* Ni-Al compound NiAl (#221), vacancy-assisted Ta migration, on the Al sublattice, in a pair with one Al vacancy: optB86b-vdW on r²SCAN geometries (remark: the same calculation in r2SCAN missed its lab check; an upper bound) diffusion activation energy at constant vacancy concentration 1.64 eV
* zinc indium gallium oxide ZnInGaO4 (#160), substitutional Na on the Ga site (NaGa), ordered approximant, 1e20 defects/cc, each with charge -2, excl. free-carrier scattering, directional avg.: PBEsol (partly with r²SCAN force constants) + T-matrix and Boltzmann transport (remark: the same calculation in r2SCAN missed its lab check on dopants that give free carriers; the real, disordered material conducts heat much less well) lattice thermal conductivity at 300 K with defect scattering from the mass difference only 22.7 W/m-K
* silanol-terminated SiO2 (α-cristobalite, (101) face) with 4.9 single ≡Si–OH sites per nm², F atom (bonded to W; accepting an H bond from O; one of 4 alike) of intact adsorbed WOF4, adsorption density 0.61 nm⁻²: r²SCAN ΔSCF on r²SCAN+rVV10 geometries (remark: not checked against measurements) F 1s core-level shift with respect to W-bound F in gaseous WOF4 -1.21 eV, initial-state part of BE(F 1s) − BE(1s of W-bonded F in WOF4 gas) -0.42 eV, final-state term of ΔBE(F 1s) vs. gas-phase WOF4 (reference F bonded to W) -0.79 eV
* 2×1-reconstructed Si(001), otherwise H-terminated, reaction C2H4(g) → C2H4* (addition to dangling bonds; one C atom bonds to each site) at the two atoms of one dimer (bare Si and bare Si), 2.36 nm² slab cell: transition-state theory on HSE06-D3(BJ)//r²SCAN+rVV10 with a ωB97M-V cluster correction (remark: r2SCAN+rVV10 missed its lab check on barriers) log10[k(800 °C)/s⁻¹], starting from the adsorbed state 11.4, log10[k(1000 °C)/s⁻¹], starting from the adsorbed state 11.6
* Si0.5Ge0.5(100)-(2×1), one H per dimer atom, with 6.5 H per nm² then replaced by Cl, removal of one surface atom as SiCl4(g), lateral cell area of 1.23 nm²: RPBE//r²SCAN+rVV10 (remark: not checked against measurements; an upper bound; one random arrangement of the alloy) E_rem, lowest value among the sites found, any ligands sourced from the surface 1.58 eV
* amorphous In-Ga-Zn-O (In:Ga:Zn = 1:1:2), O atom (neighbours Zn at 1.94 Å (which has 4 O), Zn at 2.02 Å (4 O), Zn at 2.05 Å (4 O), In at 2.14 Å (6 O)), pristine, quenched model 4, 1 eV broadening, energies calibrated against the measured ZnO peak: LAK with a full core hole on r²SCAN geometries (remark: not checked against measurements; a learned potential made the glass) O K-edge absorption cross section at the 1st of 3 peaks 1.33 Mb, O K-edge XAS intensity at the top of peak 2 of 3 (as a cross section) 0.65 Mb, absolute height of the 3rd of 3 oxygen K-edge absorption peaks 0.58 Mb
* TiBr4 adsorbed on Si-terminated C54-TiSi2(111): r²SCAN+rVV10//rev-vdW-DF2 (remark: the same calculation in rev-vdW-DF2 missed its lab check; some starts fell apart, so it may be short-lived) E_ads (negative if bound) -0.97 eV, formation energy, ΔE_form, using solid Ti, HBr gas and H2 gas as references -6.14 eV
* wurtzite GaN with Nd on 16.7% of the cation sites, stress-free, one quasi-random Ga40Nd8N48 cell, lowest unconstrained path found for polarization reversal in 48 formula units: HSE06 on r²SCAN+rVV10 geometries (remark: 4f levels left out) computed bandgap (at the transition state) 2.60 eV
* amorphous In-Ga-Zn-O (In:Ga:Zn = 2:1:2), O atom (of a hydroxyl; neighbours Zn at 2.11 Å (which has 4 O), In at 2.28 Å (5 O), In at 2.48 Å (5 O); H at 0.982 Å; 0.98 Å from the defect) at interstitial H (charge +1; as a hydroxyl; nearest metals In at 2.5 Å, Zn at 2.7 Å, In at 2.8 Å, Ga at 2.9 Å and In at 3.1 Å), convolved with a 1 eV broadening function, energies calibrated on the observed peak of ZnO: LAK with a full core hole on r²SCAN geometries (remark: not checked against measurements; a learned potential made the glass) O K-edge absorption cross section at the 1st of 5 peaks 0.81 Mb, O K-edge XAS intensity at the top of peak 2 of 5 (as a cross section) 1.05 Mb, absolute height of the 3rd of 5 oxygen K-edge absorption peaks 1.02 Mb, photoabsorption cross-section σ at O K-edge peak 4 of 5 0.43 Mb, photoabsorption cross-section σ at O K-edge peak 5 of 5 0.40 Mb
* monoclinic HfO2 (P21/c), Si on Hf's site next to interstitial Cu, in its lowest form at each charge: r2SCAN (remark: not checked against measurements) (2+/+) thermodynamic transition level above the valence band edge 1.78 eV, rate of change with pressure of E_T − E_V for the (+2/+1) level -3 meV/GPa, linear pressure coefficient of E_CBM − ε(+2/+1) 9 meV/GPa
* Ru(0001)-(2×2) with 0.25 ML of O in hcp sites, surface Ru atom (bonded to 9 Ru, and to I of the adsorbate; 1.2 Å below the adsorbate-free surface's top heavy atom) beside intact adsorbed SiH2I2, adsorption density 0.99 nm⁻²: r²SCAN+rVV10 (remark: at best metastable, as a reacted form is lower) length of the shortest ruthenium–ruthenium bond 2.57 angstrom, max. Ru-Ru bond distance 2.73 angstrom, Ru(surface)-I(adsorbate) bond distance 2.68 angstrom
* free-standing brookite TiO2(001) slab with 6 cation layers, top and bottom surfaces each with 5 H2O added per 50 Å², Miller indices of the 9.2 × 5.4 × 5.1 Å cell: r²SCAN+rVV10 (remark: not checked against measurements; these methods wrongly put other TiO2 phases below rutile) ΔE vs. bulk rutile (P42/mnm) + free H2O at 0 K -136.2 meV per cation, parent-crystal energy referenced to the bulk P42/mnm rutile phase -15.8 meV per cation
* an O vacancy near the interface of amorphous SiO2 on amorphous InGaZnO4 (model 2), 5.2 Å into the amorphous InGaZnO4 from interface 1, at a site bonded to 1 Ga + 1 In + 2 Zn: HISS (remark: one site in one model; the glass itself may hold the carrier; a nearby site is lower; a lower state of another sort isn't counted; not converged with the cell's size; a lower structure may be missing; the same calculation in HSE06 missed its lab check) E(+2/0) − E_V, with E_V of amorphous InGaZnO4 3.15 eV
* amorphous In-Ga-Zn-O (In:Ga:Zn = 2:2:1), In atom (with a share of the trapped electrons; neighbours O at 2.13, 2.22 and 2.32 Å; nearest metal In at 2.77 Å; 4.4 Å from the defect) at interstitial H (charge -1; as a hydroxyl; nearest metals In at 2.5 Å, In at 2.7 Å, Ga at 2.8 Å, In at 2.8 Å and In at 2.9 Å): HSE06 on r²SCAN geometries (remark: such values missed their lab check, which had only other elements; a learned potential made the glass; metals trap two of the electrons, and in HSE06 such forms are almost never as stable as charge +1) QCC C_Q for In-115 -342 MHz, EFG asymmetry parameter η 0.46
* a-Si3N4 with 4.3 NH2/nm² and 4.3 NH/nm², reaction NH2* + MeSH → SMe* + NH3 (MeSH = methanethiol), in-plane cell area 1.16 nm², pressure of the gas 10 Pa: transition-state theory on optB88-vdW//r²SCAN+rVV10 (remark: r2SCAN+rVV10 missed its lab check on sticking probabilities; its edge-sharing tetrahedra may be unusually reactive; one patch of a glass that a learned potential made; the slab has a lower form) Arrhenius E_a of the reaction from the adsorbed state at 250 °C 1.16 eV, log10 of the first-order rate constant for reaction of the adsorbed species, in s⁻¹, at 250 °C 0.6, base-10 logarithm of the reverse rate coefficient in s⁻¹ at 250 °C 0.5, log10 of the reactive sticking probability at 250 °C -9.8
* Cu2O(100) with 5.6 bridging OH per 100 Å² (model for the native oxide on copper), reaction O-H* + Ti(NMe2)4 → O-Ti(NMe2)3* + HNMe2 (Ti(NMe2)4 = tetrakis(dimethylamido)titanium), lateral cell area: 1.43 nm²: r²SCAN+rVV10 (remark: this method missed its lab check on barriers) activation energy from the adsorbed state 0.17 eV, ΔE_TS (vs. separated reactants) -0.98 eV